Calculated properties

When Mn2NbS4 [C2/m] is calculated with PBEsol, the magnetic moment is 0.6 μB/atom.
When monoclinic C8H32B6CrO2 [No. 14] (at 1.5 GPa) is calculated with r2SCAN (remark: not the ground state; doubtful: the cells may be in different spin or electronic states, so their differences needn't come from the stated change), the magnetic moment is 0.0 μB/atom.
When trigonal Ce2AgAuGe2 [No. 156] is calculated with PBEsol, the magnetic moment is 0.3 μB/atom.
When tetragonal Co2PtPd [No. 123] (-0.5% uniaxial strain parallel to [001]) is calculated with HSE06, the magnetic moment is 1.2 μB/atom.
When VPt4SSe9 [P3m1] is calculated with HSE12s, the magnetic moment is 0.1 μB/atom.
We ran r2SCAN on tetragonal Mo2CoPt2CuAl2 [No. 115] (at the lattice parameters of Ti2CoPt2CuAl2) and found that its magnetic moment is 0.7 μB/atom.
When cubic lead manganese tungstate [No. 225] is calculated with r2SCAN, the magnetic moment is 0.5 μB/atom.
When TiMnPtTl [F-43m] is calculated with PBEsol (remark: doubtful), the magnetic moment is 0.6 μB/atom.
When Nb2Fe3Ni [R-3m] (spins parallel) is calculated with PBEsol, the magnetic moment is 0.5 μB/atom.
We ran HSE06 on rhombohedral Ag2MnSO6 [No. 146] and found that its magnetic moment is 0.3 μB/atom.
We ran N12 on cubic CaMgCo4 [No. 216] ([001] axis strained by +1.5%, remaining dimensions unchanged) and found that its magnetic moment is 0.8 μB/atom.
We ran r2SCAN on tetragonal MoMn3Pd12 [No. 123] (at 1.5 GPa) and found that its magnetic moment is 0.9 μB/atom.